r2SCAN predicts that MnFe8Pt [Cmmm] (remark: doubtful: it includes the strain energy of another functional's geometry) has an E_f of -0.06 eV atom⁻¹.